DFT results

## monoclinic KRbSiF2Cl4 (#8)
r²SCAN results
remark: doubtful
hole effective mass (harmonic mean over directions): 1.571 mₑ

## trigonal VWCN (#156), ε_[11-20] = +1.6%, uniaxial
rev-vdW-DF2 results
DOS near E_F (about ±0.2 eV): 0.224 states/eV per atom
average Fermi velocity: 2.677 10⁵ m/s